Task: estimate the rev-vdW-DF2 result for an ordered monolayer of the amine C6H7N (R-NH2 → RNH2*, R = phenyl) on unmodified RuO₂ (110) surface (Γ = 3.4 molecules nm⁻², 2/cell) (remark: this kind of calculation missed its lab check; r2SCAN+rVV10's magnetism here may be an artefact; such changes were mostly too negative; without spin, though the layer may be magnetic).
Answer: change in work function after coating (Δφ) -1.77 eV

Q: What does HSE06 give for substitutional Cu on the C site (CuC) in Si₂CN₄ (#41) (remark: the carriers may be the host's own; a charge may not be stable; this method missed its lab check)?
A: The lower end of the stable charge-state range is -3 e.

Task: estimate the harmonic transition-state theory on r2SCAN+rVV10//rev-vdW-DF2 result for the reaction SiCl2I2* → SiClI2* + Cl* on Si-terminated HfSi(210) (axes b < c < a) (remark: the same calculation in rev-vdW-DF2 missed its lab check on barriers; it probably has a faster way to split).
Answer: log10(k_rev/s⁻¹) at 300 °C, per site at unit coverages -0.5 and base-10 logarithm of the reactive sticking coefficient at 300 °C 0.0

Task: estimate the PBEsol ΔSCF on r2SCAN geometries result for substitutional Zr on the Sc site adjacent to an O vacancy (ZrSc–VO) in cubic Sc₂O₃ (#206) (charge -1, on the Sc site with 6 O at 2.08 to 2.16 Å, atom: O with 3 Sc at 2.07 to 2.16 Å and 1 Zr at 2.28 Å, 2.3 Å from the defect) (remark: such values missed their lab check).
Answer: O 1s core-level shift relative to the perfect crystal -0.27 eV

Q: What does r2SCAN give for an O atom (bonded to 1 In and 2 Ga at 1.84 to 2.17 Å) in amorphous In-Ga-Zn oxide (In:Ga:Zn = 1:4:1) (defect-free, quenched sample 5) (remark: such values missed their lab check; a learned potential made the glass)?
A: The electric quadrupole coupling constant C_Q of the O-17 nucleus is 6.22 MHz and the EFG asymmetry parameter η is 0.21.

Task: estimate the HSE06 on r2SCAN geometries result for a Zn atom (bonded to 4 O at 1.87 to 2.38 Å) in amorphous Ga-Zn-O with Ga:Zn = 1:5 (melt-quench model no. 7, without defects) (remark: such values missed their lab check; a learned potential made the glass).
Answer: ⁶⁷Zn C_Q 43.1 MHz

Q: What does DD-r2SCAN give for a vacancy of Ge next to interstitial H in zinc-blende SiGe (F-43m) (an ordered alloy, net spin 0 μB at charge -1 and 1 μB at charge -2) (remark: the same atoms are lower as another defect; the spin is unsure; such values missed their lab check)?
A: The vertical defect-to-conduction-band transition energy, initial charge -2 is 0.35 eV, the classical (Franck-Condon) emission energy for radiative hole capture at charge -2 is 0.75 eV and the vertical optical ionization energy, hole to the valence band, initial charge state -1 is 1.07 eV.

Q: What does DD-PBE0 on HSE06 geometries give for substitutional Ca on the Ga site adjacent to substitutional In on the Ga site (CaGa–InGa) in α-GaN (charge 0, spin 1/2, about C1 symmetry, nucleus: N with 3 Ga at 1.95 to 1.98 Å and 1 Ca at 2.26 Å, with the most spin)?
A: The isotropic part of the nitrogen-14 hyperfine tensor is 25.4 MHz, the dipolar hyperfine coupling T of ¹⁴N (A∥ = A_iso + 2T) is 34.1 MHz, the e²Qq/h (¹⁴N) is 3.52 MHz and the spin density integrated over the atom's Voronoi cell is 0.717 electrons.

Task: estimate the r2SCAN result for a Zn atom (neighbours O at 1.90, 1.91, 2.04, 2.19 and 2.43 Å; nearest metal Zn at 2.58 Å; 2.49 Å from the defect) at interstitial H (charge +1; as a hydroxyl; nearest metals Zn at 2.4 Å, Zn at 2.5 Å, In at 2.5 Å, Ga at 2.7 Å and In at 2.7 Å) in amorphous In-Ga-Zn oxide (In:Ga:Zn = 2:1:3) (remark: not checked against measurements; a learned potential made the glass; includes a lasting rearrangement of the glass; without the cell's charged background, about 0.2 eV higher per unit of positive charge; with the core hole its sign may differ).
Answer: initial-state zinc 1s core-electron binding energy minus its mean value in the film without defects 0.05 eV and initial-state zinc 1s core-electron binding energy minus that of the same atom without the defect 0.34 eV

Task: estimate the HSE06 result for a near-interface carbon interstitial in SiO₂/4H-SiC(112̄0) (a-SiO₂, 0.7 Å from interface 2, bonding 1 C + 1 O (charge +2) / 1 O + 2 Si (charge -2)) (remark: one site in one model; one charge is only metastable; includes a wider rearrangement of the stack; the defect moves or rebonds away from this site; its depth differs with its charge; this method missed its lab check; includes rebonding).
Answer: E_vert(-2 → -1) − EV in 4H-SiC 2.16 eV, E_relax after vertical transition (-2 → -1) 2.52 eV and mass-weighted displacement ΔQ between charge states -1 and -2 8.5 amu^½ Å

Q: What does r2SCAN+rVV10 give for the reaction Zn-O + HF → Zn-F + H-O of one molecule with one Zn-O bond in amorphous Zn2SiO4 (at one 2.05 Å bond picked as typical, with the attacked Zn bonded to 4 O, and the leaving O to 1 Si and 2 Zn at angles of 104° and 116° to the bond) (remark: this method missed its lab check on reaction energies; a learned potential made the glass; other bonds change too; the search is unsure in glasses with a metal)?
A: The ΔEr with respect to the isolated gas molecule and the empty glass host (exothermic if < 0) is 0.64 eV.

Task: estimate the RPBE ΔSCF on r2SCAN+rVV10 geometries result for a C atom (bonded to 2 H, N and C; one of 4 alike) of intact adsorbed Zr(NEtMe)4 on pristine (010) facet of Pnma NiSi (smallest lattice constant b) (θ = 0.44 nm⁻²) (remark: not checked against measurements; the thin slab distorts; the surface is metastable, as it has a lower form; partly dissociated, with a bond stretched by over 18%; a charge-transfer final state, so the main line may lie higher).
Answer: core-level C 1s binding-energy shift (relative to C bonded to 2 H, N and C in gaseous Zr(NEtMe)4, after adding the adsorbate-free surface's work function) -0.07 eV

Q: What does r2SCAN give for GeTe (#160) (polar rhombohedral structure, in biaxial tension in (0001), equal strains in the plane, free along its normal) (remark: past the first instability in r2SCAN)?
A: The frequency of the softest non-translational phonon mode in a small supercell under 4% biaxial strain (negative values denote imaginary modes) is 1.42 THz, the frequency of the softest non-translational phonon mode in a small supercell under 8% biaxial strain (negative values denote imaginary modes) is -1.97 THz and the frequency of the softest non-translational phonon mode in a small supercell under 14% biaxial strain (negative values denote imaginary modes) is -3.81 THz.

Q: What does PBEsol on HSE06 geometries give for Ca on Sn's site in rutile SnO2 (P42/mnm) (charge 0, spin 1, about C2v symmetry, nucleus: Ca with 6 O at 2.17 to 2.38 Å, part of the defect, 2.38 Å from the atom with the most spin)?
A: The ⁴³Ca quadrupolar coupling constant CQ is -3.72 MHz and the spin density integrated over the atom's Voronoi cell is -0.007 electrons.

Q: What does r2SCAN+rVV10 give for an MFM capacitor at V = 0 (film: Pca21 Hf₀.₅Zr₀.₅O₂ (111), both electrodes: Ru (0001)) (N = 6 cation planes, ordered solid solution, hcp Ru coherently strained to the film, abrupt single-domain slab, P measured from cubic Fm-3m fluorite, one monolayer of Mo in place of the top electrode's first plane, polarized toward the top interface) (remark: not checked against measurements)?
A: The internal electric field along the film normal (positive along the polarization) is -3.2 MV/cm.

Q: What does optB86b-vdW on r2SCAN geometries give for substitutional Al on the Si site (AlSi) in RuSi (#221) (remark: not checked against measurements)?
A: The Al impurity formation energy, referenced to bulk Al and bulk Si is -0.66 eV.